Q: What does HSE06 ΔSCF give for a Hf atom (bonded to 6 O at 1.97 to 2.51 Å; 2.6 Å from the defect's centre; 0.7 Å into the amorphous Hf0.5Zr0.5O2 from the interface) at an O vacancy (charge +2; 2.7 Å into the amorphous Hf0.5Zr0.5O2 from the interface) in a stack of a-Hf0.5Zr0.5O2-coated a-SiO2 (remark: atoms' shifts narrowly missed their lab check; one small model of the interface; includes a wider rearrangement of the stack; atoms move off their sites; the frozen core made Hf's shifts 21% too large in test molecules)?
A: The Hf 4f binding energy shift with respect to the same atom without the defect is 1.03 eV.

Task: estimate the PBEsol ΔSCF on r²SCAN geometries result for the O vacancy next to O-site F in zircon-type HfSiO4 (charge -1, atom: Hf with 6 O at 2.09 to 2.31 Å and 1 F at 2.21 Å, 2.2 Å from the defect) (remark: such values missed their lab check, which had only other elements; the frozen core may make Hf's shifts 10 to 20% too large).
Answer: binding-energy shift of the Hf 4f photoemission peak from its position in the defect-free material -0.91 eV

Q: What does PBEsol ΔSCF on HSE06 geometries give for a Hf atom (bonded to 6 O at 1.98 to 2.15 Å; 2.5 Å from the defect's centre; 1.2 Å into the amorphous HfO2 from the interface) at an O vacancy with added H (charge +3; 1.0 Å into the amorphous HfO2 from the interface) in a stack of amorphous HfO2 on amorphous InGaZn4O7 (remark: atoms' shifts narrowly missed their lab check; one small model of the interface; includes a wider rearrangement of the stack; atoms move off their sites; the passivant doesn't stay bonded at the defect; the frozen core made Hf's shifts 21% too large in test molecules)?
A: The Hf 4f chemical shift from the average binding energy in the bulk-like region of the amorphous HfO2 in the absence of the defect is 0.14 eV, the initial-state part of ΔE_B(Hf 4f) w.r.t. the mean E_B of interior sites in amorphous HfO2 with the defect absent is 0.09 eV and the total minus initial-state Hf 4f BE shift, both measured from the mean line inside the amorphous HfO2 with the defect absent is 0.05 eV.

Task: estimate the r²SCAN ΔSCF result for Hf on Al's site next to N on O's site in α-Al2O3 in R-3c (charge 0, atom: Hf with 5 O at 1.98 to 2.15 Å and 1 N at 2.01 Å, part of the defect) (remark: such values missed their lab check, which had only other elements; the frozen core may make Hf's shifts 10 to 20% too large).
Answer: ΔE_B(Hf 4f) relative to Hf_Al (q = +1) -1.26 eV, initial-state term of ΔE_B(Hf 4f) (reference: Hf on the Al site, defect charge +1) -1.16 eV and final-state relaxation contribution to the Hf 4f BE shift (reference: Hf on the Al sublattice at charge +1) -0.10 eV

Task: estimate the HSE06 ΔSCF result for a Hf atom (bonded to 7 O at 2.07 to 2.30 Å; 4.0 Å into the amorphous HfO2 from the SiO2/HfO2 interface nearest the channel's upper face) in a stack of HfO2/SiO2/(001) Si heterostructure (remark: atoms' shifts narrowly missed their lab check; one small model of the interface; a final state kept from drawing electrons into an empty level; the frozen core made Hf's shifts 21% too large in test molecules).
Answer: Hf 4f binding energy shift relative to the average inside the amorphous HfO2 0.06 eV

Q: What does r²SCAN ΔSCF on HSE06 geometries give for a Hf atom (bonded to 6 O at 2.05 to 2.26 Å; 2.6 Å from the defect's centre; 3.4 Å into the amorphous HfO2 from the interface) at an O vacancy (charge 0; 5.1 Å into the amorphous HfO2 from the interface) in a stack of a-HfO2-coated a-Al2O3 (remark: atoms' shifts narrowly missed their lab check; one small model of the interface; the frozen core made Hf's shifts 21% too large in test molecules)?
A: The Hf 4f binding energy shift with respect to the same atom without the defect is -0.68 eV.

Task: estimate the r²SCAN ΔSCF result for N on O's site next to Zr on Hf's site in monoclinic HfO2 in P21/c (charge -1, on the O site with 4 Hf at 2.14 to 2.25 Å, atom: Hf with 6 O at 2.06 to 2.26 Å and 1 N at 2.12 Å, 2.1 Å from the defect) (remark: such values missed their lab check, which had only other elements; the frozen core may make Hf's shifts 10 to 20% too large).
Answer: binding-energy shift of the Hf 4f photoemission peak from its position in the defect-free material -0.64 eV, Hf 4f BE shift due to initial-state effects, relative to the perfect lattice -0.53 eV and final-state term of the Hf 4f CLS (referenced to the defect-free bulk) -0.11 eV

Task: estimate the HSE06 ΔSCF on HSE06+D3(BJ) geometries result for a Hf atom (bonded to 6 O at 2.06 to 2.29 Å and 1 Cl at 2.47 Å; bonded to the added Cl; 2.7 Å into the amorphous HfO2 from the interface) at an O dangling bond (backed by two Hf) with Cl in place of the O (charge 0; 0.9 Å into the amorphous HfO2 from the interface) in a stack of a-HfO2-coated WSe2 monolayer (remark: atoms' shifts narrowly missed their lab check; one small model of the interface; the frozen core made Hf's shifts 21% too large in test molecules).
Answer: Hf 4f chemical shift from the average binding energy in the bulk-like region of the amorphous HfO2 in the absence of the defect 0.04 eV

Task: estimate the HSE06 ΔSCF result for a Hf atom (bonded to 6 O at 2.02 to 2.26 Å; 3.1 Å from the defect's centre; 3.6 Å into the amorphous HfO2 from the interface) at an O vacancy with added S (charge +6; 2.2 Å into the amorphous HfO2 from the interface) in a stack of a-HfO2-coated a-In2O3 (remark: atoms' shifts narrowly missed their lab check; one small model of the interface; includes a wider rearrangement of the stack; the frozen core made Hf's shifts 21% too large in test molecules).
Answer: Hf 4f chemical shift from the average binding energy in the bulk-like region of the amorphous HfO2 in the absence of the defect 0.83 eV

Task: estimate the PBEsol ΔSCF on r²SCAN geometries result for Al-site Hf next to Al-site Ge in wurtzite AlN (charge -2, atom: Hf with 4 N at 2.01 to 2.29 Å and 1 Ge at 2.47 Å, part of the defect) (remark: such values missed their lab check, which had only other elements; the frozen core may make Hf's shifts 10 to 20% too large).
Answer: ΔE_B(Hf 4f) relative to Hf_Al (q = +1) -3.24 eV

Task: estimate the HSE06 ΔSCF on r²SCAN geometries result for O-site N next to Hf-site La in HfZrO4 in Pc (polar orthorhombic phase, Hf and Zr in alternate (001) planes, charge 0, on the O site with 2 Hf at 2.12 to 2.24 Å and 2 Zr at 2.15 to 2.26 Å, atom: Hf with 6 O at 2.00 to 2.24 Å and 1 N at 2.14 Å, 2.1 Å from the defect) (remark: such values missed their lab check, which had only other elements; the frozen core may make Hf's shifts 10 to 20% too large).
Answer: binding-energy shift of the Hf 4f photoemission peak from its position in the defect-free material -0.30 eV

Q: What does HSE06 ΔSCF give for a Hf atom (bonded to 6 O at 2.02 to 2.32 Å and 2 F at 2.14 to 2.50 Å; bonded to the added F; 0.2 Å into the amorphous HfO2 from the interface) at an O vacancy with added 2 F (charge 0; 0.2 Å into the amorphous HfO2 from the interface) in a stack of a-HfO2-coated a-InGa3Zn2O8 (remark: atoms' shifts narrowly missed their lab check; one small model of the interface; includes a wider rearrangement of the stack; a lower structure may be missing; the frozen core made Hf's shifts 21% too large in test molecules)?
A: The Hf 4f chemical shift from the average binding energy in the bulk-like region of the amorphous HfO2 in the absence of the defect is 0.00 eV.